First-principles data

TlCu3S2 (space group #12) was studied in HSE, where its frequency of the lowest Γ-point optical mode (negative values denote imaginary frequencies) equals -25.17 1/cm.

Within r²SCAN, YPtZnAl2 (space group #107) is found to have a ρ0λ along c of 15.08 10⁻¹⁶ Ω m².

Within r²SCAN, VMn3In2C2 (space group #156) is found to have a net spin moment of 0.99 μB per atom.

ScAgSe2 (space group #12) (in the unit cell of ScAgS2) was studied in GGA-PBEsol, where its electronic density of states near the Fermi level (within about 0.2 eV) equals 0.033 states/eV per atom.